First-principles data

- vapor-phase ligand metathesis of SiH3N(CH3)2 with BH3 giving SiH4 and BH2N(CH3)2: PW6B95-D3(BJ) on a saddle from the learned potential OrbMol-v2 (remark: not checked against measurements; DFT didn't confirm this saddle) electronic energy of the singlet transition state relative to the separated reactants -78.2 kJ mol⁻¹
- gas-phase EI fragmentation La(NH2) + e⁻ → [NH2]⁺ + La + 2e⁻: B2GP-PLYP-D3(BJ)//ωB97X-D3(BJ) (remark: not checked against measurements; spin-contaminated; an atom's spin-orbit lowering may be too small) thermochemical reaction threshold ΔE(0 K) 15.17 eV
- CH3CH2CH2 adsorbed on the Si-terminated NiSi2(111) surface: rev-vdW-DF2 (remark: this method missed its lab check) ΔE_form (ref. CH4(g) and H2(g)) 0.95 eV
- gaseous WS2, name: tungsten disulfide: B2GP-PLYP-D3(BJ)//ωB97X-D3(BJ) (remark: not checked against measurements; spin-contaminated) VDE (anion) 2.95 eV
- bare W(110) against amorphous Si3N4 having 4.3 NH2 and 4.3 NH sites per nm², initial uptake of HfCl4 after the inhibitor trimethoxy(phenyl)silane (100 Pa; a full layer wherever it stays), 10 Pa precursor partial pressure: transition-state theory on rev-vdW-DF2//r2SCAN+rVV10 (no better than guessing on published processes) (remark: this method missed its lab check on sticking probabilities; first steps on ideal surfaces, not a film's selectivity; one patch of a glass that a learned potential made; the limits are for a further step that takes 1 s or no time; the slab has a lower form; this approach missed its lab check on selectivity; uptake on Si3N4 may be too high; uptake on W(110) may be too high) lower bound on log10(r_uptake on W(110) / r_uptake on Si3N4) at 350 °C -1.1, upper limit of log10 of the uptake rate on W(110) over that on Si3N4 at 350 °C 0.0
- amorphous In-Ga-Zn-O (In:Ga:Zn = 1:1:2), O atom (neighbours In at 2.12 Å (which has 6 O), Zn at 2.14 Å (5 O), In at 2.16 Å (5 O), Zn at 2.17 Å (5 O)), non-defective cell, melt-quench realization 2, spectrum broadened by 1 eV, photon energies calibrated using the experimental ZnO peak: LAK with a full core hole on r2SCAN geometries (remark: such values missed their lab check; a learned potential made the glass) O K-edge XANES onset energy at σ = 0.25 Mb 531.30 eV, absorption-weighted mean photon energy ⟨E⟩ at the O K edge from 528 to 548 eV 538.09 eV, O K-edge XAS peak position (1st of 3 peaks) 535.3 eV, energy of the 2nd of 3 peaks in the O K-edge XANES 538.3 eV, O K-edge XANES peak position (peak 3 of 3) 545.3 eV
- methylated amorphous SiO2 (a model of SiOCH), with 2.8 Si-CH3 and 1.4 OH per nm², carrying the product of O-H* + Ru(EtCp)(dmpd) → O-Ru(EtCp)* + Hdmpd, reaction Ru(EtCp)* + H2 → RuH* + EtCpH, A = 1.45 nm², P = 10 Pa: transition-state theory on rev-vdW-DF2//r2SCAN+rVV10 (remark: not checked against measurements; from a constrained structure, not a true saddle; one patch of a glass that a learned potential made; the precursor's own reaction is doubtful; the slab may have a lower form; with estimated vibrations) log10 of the surface reaction rate constant relative to the adsorbed state, k in s⁻¹, T = 250 °C 6.1
- zinc-blende GaSb in F-43m, H migration by the interstitial mechanism, path: the lowest for long-range travel, charge +1: r2SCAN (remark: a rival form or path lies close; not checked against measurements) activation energy for migration under hydrostatic strain, volume change -1.5% 0.531 eV, activation energy for migration under hydrostatic strain, volume change +1.5% 0.583 eV, migration energy at -2% biaxial strain in the (001) plane for the most favorable orientation 0.490 eV, migration energy at +2% biaxial strain in the (001) plane for the most favorable orientation 0.543 eV, E_m under [110] uniaxial stress at -1% strain (most favourable orientation) 0.550 eV, E_m under [110] uniaxial stress at +1% strain (most favourable orientation) 0.560 eV
- chlorine-terminated Ge(001)-2×1 surface, reaction H(g) + Cl* → HCl(g) (abstraction by a radical) at a surface Ge atom, 2.56 nm² simulation cell: transition-state theory on HSE06-D3(BJ)//r2SCAN+rVV10 with a CCSD(T) cluster correction (remark: r2SCAN+rVV10 missed its lab check on barriers) log10 r (r in s⁻¹ per free site), from the gas phase at 1 Torr and 300 °C 4.1, log10 r (r in s⁻¹ per free site), from the gas phase at 1 Torr and 400 °C 4.4, log10 r (r in s⁻¹ per free site), from the gas phase at 1 Torr and 500 °C 4.7
- vacuum-separated Hf0.5Zr0.5O2 (110) slab containing 6 cation planes and constructed from the tetragonal structure (space group P42/nmc), Miller indices referred to a 3.6 × 3.6 × 5.2 Å cell, alternating Hf and Zr planes, 2 HCl adsorbed per 26 Å² cell on each surface: one-shot HSE06 on r2SCAN+rVV10 orbitals and geometries (remark: not checked against measurements; it may have no barrier to the lower form; sensitive to the arrangement of H; only metastable; the k-mesh can miss a band edge) average ionization potential of the two surfaces 8.75 eV, mean of the top- and bottom-surface EAs 3.59 eV, calculated VBM–CBM gap (counting any surface states) 5.2 eV
- RhF on Rh(111): optB88-vdW//rev-vdW-DF2 (remark: the same calculation in rev-vdW-DF2 missed its lab check) E_form (ref. Rh(s), HF(g), H2(g)) 0.92 eV
- monoclinic O2Zr, point defect Cu_Zr, charge -3, atom: O with 2 Zr at 1.96 to 2.05 Å and 1 Cu at 1.97 Å, 2.0 Å from the defect: PBEsol ΔSCF on r2SCAN geometries (remark: such values missed their lab check) O 1s XPS chemical shift vs. the equivalent site in the defect-free crystal -0.72 eV, O 1s BE shift referenced to the mean over O sites in the pristine host -0.94 eV
- clean 2×1-reconstructed Si(001) surface, band of the bend of GeH bonded to three Si (2 modes per cell) at the reacting site after the step SiH4(g) → SiH3* + H* (at neighbouring atoms of two dimers in one row (bare Ge and bare Ge)), slab model with a cell area of 2.4 nm²: PBEsol (remark: not checked against measurements; the product may have lower forms; rough, from few k-points) sum of the two in-plane components of the infrared intensity per cell 420 km/mol
- amorphous In-Ga oxide (In:Ga = 3:1), O atom (bonded to 3 In at 2.06 to 2.13 Å), defect-free, quenched sample 2: HSE06 on r2SCAN geometries (remark: such values missed their lab check; a learned potential made the glass) C_Q (e²qQ/h) of ¹⁷O 3.41 MHz
- MoCp(CO)2(NO) adsorbed on Mo(111): optB88-vdW//rev-vdW-DF2 (remark: the same calculation in rev-vdW-DF2 missed its lab check on binding energies) harmonic free energy of adsorption at 10 Pa and 200 °C -3.80 eV, harmonic free energy of adsorption at 10 Pa and 300 °C -3.47 eV, harmonic free energy of adsorption at 10 Pa and 400 °C -3.14 eV
- an O vacancy near the interface of amorphous HfO2 on amorphous In3GaZn2O8, 0.5 Å into the amorphous In3GaZn2O8 from interface 2, total charge 0, reaction: the O vacancy + H2 → 2 H on its cations: r2SCAN+rVV10 (remark: one path at one site in one model; may include a change elsewhere in the stack; a lower spin state wasn't relaxed; not checked against measurements) TS energy referenced to the separated reactants, neutral site and gas-phase H2 1.52 eV
- 2H-Se2W in #194, point defect C_W: r2SCAN+rVV10 (remark: this charge state isn't settled) Q_Bader(C), q = 0 -0.78 e
- an isolated pair of neutral Br and Re atoms, lowest electronic state found, relative to the separate atoms: scalar-relativistic LDA (remark: not checked against measurements; lacks spin-orbit coupling, which matters here) E_int at R = 1.8 Å 1.102 eV, E_int at R = 2 Å -2.555 eV, E_int at R = 2.2 Å -3.617 eV
- Zr4Al3 in P6/mmm, 0.2 at.% excess Al: PBEsol + transition-state theory with r2SCAN vibrations (remark: the same calculation in r2SCAN missed its lab check on diffusion in compounds; leaves out a mechanism that could be faster; a lower path may exist) Arrhenius activation energy of the basal-plane mass-transport diffusion coefficient of Al (not the tracer coefficient) at 300 °C 3.52 eV, lg(D_⊥c/(cm²/s)) of Al, net-transport non-tracer diffusivity, T = 100 °C -48.7, lg(D_⊥c/(cm²/s)) of Al, net-transport non-tracer diffusivity, T = 300 °C -32.2, lg(D_⊥c/(cm²/s)) of Al, net-transport non-tracer diffusivity, T = 400 °C -27.6
- gas-phase dissociative electron attachment e⁻ + CNMe → CH2NC⁻ + H, parent molecule: methyl isocyanide: CCSD(T)//ωB97X-D3(BJ) (remark: not checked against measurements) thermochemical reaction threshold ΔE(0 K) 2.96 eV
- gas-phase dissociation TaCl2(OEt)⁻ → TaCl2 + OEt⁻: ωB97M-V//ωB97X-D3(BJ) (remark: not checked against measurements; a ground state's spin is unsure) dissociation energy at 0 K 4.33 eV
- GaN, point defect Li_i, charge state +1, free-carrier scattering neglected, defect concentration 1 × 10²⁰ cm⁻³, directionally averaged: r2SCAN + T-matrix and Boltzmann transport (remark: this method missed its lab check on dopants that give free carriers; the defect's scattering is probably a little low) reduction in lattice thermal conductivity at 300 K 33 %, increase in thermal resistivity at 300 K 2.0 m K/kW
- CaF2(111) slab, reaction Ca* + 2 F* + 2 Hacac(g) → Ca vacancy + Ca(acac)2(g) + 2 HF(g) at a top Ca atom (originally bonded to 7 F), in-plane supercell area: 1.52 nm2: RPBE//r2SCAN+rVV10 (remark: r2SCAN+rVV10 missed its lab check on which materials etch) overall energy of reaction per atom etched 3.87 eV
- (10-10)-oriented AlN whose outermost Al atoms each carry one NH2 and whose outermost N atoms each carry one H, O atom (in C3H9AlNO; bonded to C and Al; accepting 2 H bonds from N) of the adsorbed product of the step N-AlMe(OiPr)* + NH3 → N-Al(NH2)(OiPr)* + CH4 (earlier: AlMe2(OiPr) monomer binds at N-H and loses Me as CH4), coverage 1.08 × 10¹⁴ cm⁻²: r2SCAN on r2SCAN+rVV10 geometries (remark: the product may have lower forms) ground-state Bader charge of O -1.38 e, q_Bader(O) with the core hole (hole charge included) -0.79 e, screening electrons gained by the adsorbate with the core hole (Bader count, which overstates charge transfer) 0.15